formula; symmetry; system; theory; remark; IP [eV]
PbZnS2; Cm; (010) surface, 3.8 Å film; PBE0@PBE; doubtful: the cells may differ in a second way, such as a distortion that only some of them made, so their differences needn't come from the stated change; 6.58
MgV₂O₆; C2/m, monoclinic; (010) surface, 6.9-Å-thick slab; r²SCAN; -; 7.96